First-principles data

When C$_{3}$H$_{7}$NO$_{2}$ [P$\bar{1}$] (2 GPa) is calculated with HSE06+D3, the computed E$_{g}$ is 7.57 eV.

We ran HSE on RhCo₄RuMoTa [Amm2] and found that its computed E$_{g}$ is 0.00 eV.